DFT results

According to optB88-vdW, Mg7S4Se3 [R3m] has a computed band gap of 2.77 eV. According to r2SCAN, Ti3NbHf2C6 [C2/m] (-1.2% biaxial strain in the (001) plane) has a computed band gap of 0.00 eV. According to PBEsol, Sc4InN5 [R-3m] (+1.6% biaxial strain in the (0001) plane) has a computed band gap of 0.46 eV. According to HSE06@PBE, GaIn3Te2Se2 [P3m1] (+0.8% biaxial strain in the (0001) plane) (remark: doubtful: a single step from semilocal orbitals may not be sound here) has a computed band gap of 0.27 eV.